{"compound": "Cu3AlTe4", "space_group": "I-42m", "system": "neutral Cu vacancy (site 1 of 2), 32-atom cell, from the pure elements", "method": "PET-OMAD-S (machine-learned potential)", "E_form [eV]": 0.77}